- 2H-Ag, substitutional aluminum dopant, 1 in 36: TM (remark: doubtful) density of states within about 0.4 eV of the Fermi level 0.257 states/eV per atom
- hexagonal Ni3In (P63/mmc, hexagonal), silver atom occupying a nickel lattice site, 16.7% Ag: DFT (LDA) (remark: doubtful) density of states within about 0.4 eV of the Fermi level 1.049 states/eV per atom, net spin moment of the cell 0.000 μB
- tetragonal Ag2Cu3 (P4/nmm, tetragonal): BEEF-vdW density of states within about 0.4 eV of the Fermi level 0.302 states/eV per atom
- cubic NaBi2 (Fd-3m, cubic), lead atom occupying a bismuth lattice site, 1 in 16: DFT (LDA) (remark: doubtful) density of states within about 0.4 eV of the Fermi level 0.277 states/eV per atom
- tetragonal Au14ZnIn (P4/mmm, tetragonal), neutral boron in an interstitial position, 32-atom cell: DFT (r2SCAN) density of states within about 0.4 eV of the Fermi level 0.284 states/eV per atom
- trigonal Ti4V2C3N3 (P3m1, trigonal), oxygen atom occupying a nitrogen lattice site (site 2 of 3), 16.7% O: DFT-PBEsol density of states within about 0.4 eV of the Fermi level 0.449 states/eV per atom
- NaBa3P (P63/mmc): rev-vdW-DF2 density of states within about 0.4 eV of the Fermi level 1.081 states/eV per atom
- orthorhombic In3AsS2 (Immm, orthorhombic), neutral arsenic-site vacancy, 30-atom cell: HISS density of states within about 0.4 eV of the Fermi level 0.194 states/eV per atom
- orthorhombic Ba2CuO3 (Immm, orthorhombic), scandium atom occupying a copper lattice site, 1 in 5: HISS (remark: doubtful: a missing or small moment may come from starting with too little spin, or none) density of states within about 0.4 eV of the Fermi level 0.100 states/eV per atom
- tetragonal UAsS (P4/nmm, tetragonal), neutral sulfur-site vacancy, 24-atom cell: hybrid DFT (HSE06) density of states within about 0.4 eV of the Fermi level 0.375 states/eV per atom, spin polarisation near the Fermi level 40.64 %, net spin moment of the cell 21.89 μB, largest spin moment on one atom 2.403 μB
- trigonal InB2P2As (P3m1, trigonal), selenium atom occupying an arsenic lattice site, 1 in 4: DFT (LDA) density of states within about 0.4 eV of the Fermi level 0.208 states/eV per atom
- monoclinic Li4Ba3Bi4 (C2/m, monoclinic), neutral bismuth-site vacancy (6-fold site), 33-atom cell: EV93 density of states within about 0.4 eV of the Fermi level 0.160 states/eV per atom